Within LAK on r2SCAN geometries, an O atom (neighbours Ga at 1.82 Å (which has 4 O), Ga at 1.85 Å (4 O), In at 2.10 Å (4 O); 2.69 Å from the defect) at an O vacancy holding one H (charge 0; as H on metal; the missing O was bonded to 1 In and 2 Ga; nearest metals Ga at 1.8 Å, In at 2.1 Å, Ga at 2.7 Å, Ga at 3.5 Å and Ga at 3.6 Å) in amorphous indium gallium oxide with an atomic In:Ga ratio of 1:5 (remark: a learned potential made the glass; it may ionize in a larger cell; this form is never the stable one in HSE06) is found to have a s-like net spin within the atom's PAW radius of 0.012 electrons and a l = 1 projected spin population in the atom's PAW augmentation sphere of 0.045 electrons. A P atom (bonded to 2 Ru and 2 Al of the surface) of reacted PCl3 (split into P (on Al and Ru) and 3 × Cl (on Al and Ru)) on bare RuAl(110) (coverage 1.00 per nm²) was studied in PBEsol ΔSCF on r2SCAN+rVV10 geometries (remark: its lab check passed, but had no case like this; other products may be lower), where its P 2p3/2 core-electron binding energy (CEBE) from EF on a scale anchored to one measured line equals 128.72 eV. a polar o-phase (Pca21) ZrO2 (101) film with 6 layers of metal ions and vacuum on both sides (polar axis along c, clean surfaces) was studied in LDA on r2SCAN+rVV10 geometries (remark: not checked against measurements; it may have no barrier to the lower form; only metastable), where its E_vac(P+ face) − E_vac(P− face) equals -1.37 eV. substitutional Mn on the W site with an adjacent H adatom in freestanding single-layer 2H-WSe2 was studied in r2SCAN+rVV10 (remark: the same atoms are lower as another defect; a lower bound, as the guest's own compounds aren't counted; not checked against measurements), where its formation energy when neutral (W-rich, with Mn from α-Mn and H from H2 gas) equals 1.89 eV and its formation energy when neutral (Se-rich, with Mn from α-Mn and H from H2 gas) equals 0.27 eV. Within r2SCAN meta-GGA, an O atom (bonded to 2 In and 1 Ga; 3.56 Å from the defect) at interstitial H (charge +1; as a hydroxyl; nearest metals Ga at 2.5 Å, Ga at 2.7 Å, In at 2.8 Å, Ga at 3.3 Å and Ga at 3.9 Å) in a-InGaZnO4 at a low density of 4.75 g/cm³ (remark: not checked against measurements; a learned potential made the glass; includes a lasting rearrangement of the glass; without the cell's charged background, about 0.2 eV higher per unit of positive charge; with the core hole its sign may differ) is found to have an initial-state ΔBE(O 1s) vs. the O mean in the defect-free film of -0.20 eV and an initial-state oxygen 1s core-electron binding energy minus that of the same atom without the defect of -0.35 eV. the process H2O + Si(OH)3(OBF2) → BF2(OH) + Si(OH)4 in the aqueous phase (undissociated solutes at 1 mol L⁻¹ in pure water, no explicit solvent molecules) was studied in DLPNO-CCSD(T)/CBS//B3LYP-D4 plus ωB97M-V/SMD solvation (remark: checked against only a few measurements), where its Gibbs free energy change for the reaction at 25 °C equals -14.7 kJ mol⁻¹. the gas-phase dissociative ionization e⁻ + Pd(O2CH) → Pd⁺ + O2CH + 2 e⁻ was studied in ωB97M-V//ωB97X-D3(BJ) (remark: not checked against measurements), where its 0 K thermochemical limit for the reaction equals 11.17 eV. Within ωB97M-V/SMD//B3LYP-D4, aqueous-phase H3O⁺-mediated hydrolysis of the Si–O linkage in phosphosilicate glass modeled as the SiF3-OPO(OH)2 cluster (3 additional explicit water molecules, 1 M etchant, associative mechanism) (remark: this method missed its lab check; the change with temperature is unreliable; probably too high, as the hydronium must stay beside the bond) is found to have a Gibbs free energy barrier at 80 °C (largest rise from the reactants or any preceding minimum, including off-path minima) of 39.3 kJ mol⁻¹, a lg(k/s⁻¹) per bond from Eyring theory at 80 °C and c(etchant) = 1 mol/L of 7.1, a Gibbs free energy barrier at 160 °C (largest rise from the reactants or any preceding minimum, including off-path minima) of 57.3 kJ mol⁻¹ and a lg(k/s⁻¹) per bond from Eyring theory at 160 °C and c(etchant) = 1 mol/L of 6.0. An In atom (neighbours O at 2.10, 2.14, 2.15 and 2.29 Å; H at 1.85 Å; nearest metal Ga at 3.08 Å; 1.85 Å from the defect) at an O vacancy holding one H (charge +1; as H on metal; the missing O was bonded to 2 In and 2 Ga; nearest metals Ga at 1.8 Å, Ga at 2.2 Å, In at 2.3 Å, In at 2.7 Å and Ga at 3.5 Å) in amorphous In-Ga oxide (In:Ga = 1:2) was studied in r2SCAN meta-GGA (remark: not checked against measurements; a learned potential made the glass; includes a lasting rearrangement of the glass; without the cell's charged background, about 0.2 eV higher per unit of positive charge; with the core hole its sign may differ), where its initial-state ΔBE(In 1s) vs. the In mean in the defect-free film equals 0.30 eV and its initial-state indium 1s core-electron binding energy minus that of the same atom without the defect equals 0.05 eV. Within HSE06 on r2SCAN geometries, a Zn atom (bonded to 4 O; 3.67 Å from the defect) at interstitial H (charge +1; as a hydroxyl; nearest metals Zn at 2.2 Å, Ga at 2.5 Å, Ga at 2.8 Å, Zn at 2.8 Å and In at 3.0 Å) in amorphous 3:1:2 indium-gallium-zinc oxide (remark: such values missed their lab check; a learned potential made the glass; the sign means little, as η is near 1) is found to have a zinc-67 quadrupolar coupling C_Q of 21.6 MHz. Within r2SCAN with semicore states, an In atom (bonded to 6 O at 2.08 to 2.32 Å) in amorphous In-Ga-Zn oxide (In:Ga:Zn = 4:2:3) (defect-free, quenched sample 2) (remark: such values missed their lab check, which had only other elements; a learned potential made the glass; the sign means little, as η is near 1) is found to have a QCC C_Q for In-115 of -172 MHz. Within r2SCAN with semicore states, an O atom (bonded to 1 Ga and 3 Zn at 1.82 to 2.33 Å) in amorphous Ga-Zn oxide (Ga:Zn = 1:1) (defect-free, quenched sample 2) (remark: such values missed their lab check; a learned potential made the glass; the sign means little, as η is near 1) is found to have a nuclear quadrupole coupling constant C_Q of ¹⁷O of 3.42 MHz. the gas-phase ion-pair formation e⁻ + InMe3(OH2) → InMe2(OH2)⁺ + CH3⁻ + e⁻ was studied in CCSD(T)//ωB97X-D3(BJ) (remark: not checked against measurements), where its 0 K thermochemical limit for the reaction equals 7.93 eV. Within ωB97M-V//ωB97X-D3(BJ), the gas-phase dissociative ionization e⁻ + Hthd → thd + H⁺ + 2 e⁻ (parent molecule: 2,2,6,6-tetramethyl-3,5-heptanedione (enol), thd: the neutral radical of the 2,2,6,6-tetramethyl-3,5-heptanedionato ligand) is found to have a 0 K thermochemical limit for the reaction of 17.62 eV. An O atom (bonded to 1 In and 2 Ga; 2.99 Å from the defect) at an O vacancy (charge 0; the missing O was bonded to 3 In and 1 Ga; nearest metals In at 1.3 Å, Ga at 2.0 Å, In at 2.4 Å, In at 2.5 Å and Zn at 3.1 Å) in amorphous 1:2:1 indium-gallium-zinc oxide was studied in r2SCAN meta-GGA (remark: such values missed their lab check; a learned potential made the glass), where its nuclear quadrupole coupling constant C_Q of ¹⁷O equals 5.56 MHz and its η (EFG) equals 0.17. interstitial N at the coincidence interface of Si-terminated NiSi2(111) with Ti-terminated TiN(111) (A = 0.88 nm² per solute, coincidence lattice of 7:12 surface meshes, azimuthal rotation 10.9°, TiN strained by -2.8% and -2.8%) was studied in DFT (PBEsol) (remark: the same calculation in r2SCAN missed its lab check; an idealized interface, with no sites tried inside the TiN; the conductor would break within itself first), where its change in ideal work of separation per segregant atom, Rice-Wang thermodynamic model, segregant on the TiN fracture surface (negative if embrittling) equals -1.74 eV. Within PBE0-D3(BJ) on r2SCAN+rVV10 geometries, the reaction B-N + H2 → B-H + H-N of one molecule with one B-N bond in a-SiBCN containing 8 at.% H (Si28B24N54C8H10 cell) (at one 1.4 Å bond picked as typical, with the attacked B bonded to 2 N and 1 C, and the leaving N to 1 H, 1 B and 1 Si at angles of 120° and 123° to the bond) (remark: barely checked against measurements; the glass is a bond-switching model; this glass's gap and easiest reactions may be those of defects; probably about 0.2 eV too low, to judge by coupled cluster on molecules; the attacked bond doesn't fully break) is found to have an E(TS) − E(free molecule) − E(empty glass) of 1.84 eV and an activation energy Ea from the lowest-energy pre-reaction state at the bond of 2.00 eV. Within RPBE on rescaled r2SCAN geometries, a free-standing 1.01 nm diameter [100] nanowire of W in Im-3m (16 atoms per repeat, 300 K, current along the wire) (remark: not checked against measurements) is found to have a G_ball of 13.8 G₀, a conductance per unit cross-section in the ballistic limit of 1.31 ×10¹⁵ S/m², a conductance per unit cross section relative to bulk in the ballistic limit of 1.45 and a conductivity ratio σ/σ_bulk assuming equal, constant relaxation times of 0.965. Within CCSD(T)//PBE0-D3(BJ), the gas-phase reaction WH6 + H2O → WH5(OH) + H2 (remark: not checked against measurements) is found to have a ΔH_rxn at 298 K of -146.9 kJ mol⁻¹. hexagonal LaAuCd intermetallic in P-62m (r²SCAN geometry) was studied in PBEsol + Boltzmann transport with a constant mean free path (remark: the same calculation in r2SCAN missed its lab check), where its apparent carrier concentration from the magnitude of the mean Hall coefficient at 295 K equals 9.75 ×10²² cm⁻³ and its μH(295 K) per nm of mean free path equals 0.401 cm2/V·s. wurtzite AlN containing 33.3 at.% scandium relative to total cations ((0001)-oriented film at +3% biaxial strain, single Al32Sc16N48 special quasirandom structure) was studied in r2SCAN+rVV10 (remark: this method missed its lab check), where its in-plane optical dielectric constant (perpendicular to c) equals 5.05 and its high-frequency dielectric constant parallel to the c axis equals 5.37. Within r2SCAN+rVV10, Mg in place of Al paired with O in place of N at the 180° domain wall on (21-30) in wurtzite AlN (an IDB* with a kink every 2½ cells, whose step moves those kinks, charge 0, defect at (0.333, 0.667, 0) and (0.333, 0.667, -0.5) of the non-polar parent's cell, one defect per 82 Å² of wall) is found to have a minimum O bond length in the lower-energy domain of 1.90 Å and a Bader partial charge of the oxygen atom in its preferred domain of -1.79 e. One NH3 molecule in hydrogenated amorphous silicon, with 10% H (modelled as H12Si108) (at one cell's bottleneck, in a ring of 10 Si atoms, centred 1.32 Å from the nearest atom of the undisturbed glass, closest contact H to H 1.62 Å) was studied in transition-state theory on r2SCAN+rVV10 (remark: not checked against measurements; a learned potential made the glass; may hold only below about 10^-5 Pa; for the intact gas, which may also react with the glass; a lower path may be missing; uncertain by an order of magnitude or more; a real film may be far more permeable), where its common logarithm of that cell's permeation coefficient in mol/(m s Pa) for a dilute gas at 25 °C equals -73.5. The V_Ga–Mn_Ga pair in wurtzite gallium mononitride in P63mc (total magnetization (μB): 2 for q = -1, 3 for q = -2) was studied in HSE06 hybrid DFT (remark: the spin is unsure; may be a broken-symmetry spin state), where its charge-state transition level (2−/−) referenced to the VBM equals 1.82 eV and its charge-state transition level (2−/−) under the CBM equals 1.39 eV.